DFT results

At the r²SCAN+SOC level, TlI3 in Pnma (remark: doubtful: it includes the strain energy of another functional's geometry) shows an E_form of -0.52 eV/atom. According to r²SCAN, v_Ba^{0} in BaTiH4 in R-3m, no. 166 (calculated in a cell of 42 atoms) (remark: doubtful: the cells may differ in a second way, such as a distortion that only some of them made, so their differences needn't come from the stated change) has an average outward breathing displacement of the defect's nearest neighbours of -0.189 Å and a largest atomic shift in the host crystal of 1.172 Å.